DFT-HSE06 gives CsBr2F (P4/mmm) a calculated bandgap energy of 3.08 eV.
DFT-PBEsol gives HfVFe2 (Fm-3m) a calculated bandgap energy of 0.00 eV.
r2SCAN+D4 gives yttrium iodide (YI3) (R-3) a calculated bandgap energy of 3.22 eV.
DFT-HSE06 predicts that Li2MgSiSe4 (Pmn2_1) has a calculated bandgap energy of 3.54 eV.
DFT-HSE06 gives Mg2Sc3SbO9 (P3c1) a calculated bandgap energy of 5.69 eV.
r2SCANh predicts that Ba3PbO5 (P4/mmm) has a calculated bandgap energy of 2.17 eV.
In the lab, Si (diamond structure, Fd-3m) shows a band gap of 1.12 eV. DFT-PBE gives silicon (Si) (C222_1) (NSP calculation) a calculated bandgap energy of 0.25 eV.
Experimentally, BaSnO3 (Pm-3m) has a band gap of 3.1 eV (perovskite). HSEsol predicts that cubic barium stannate has a calculated bandgap energy of 2.85 eV.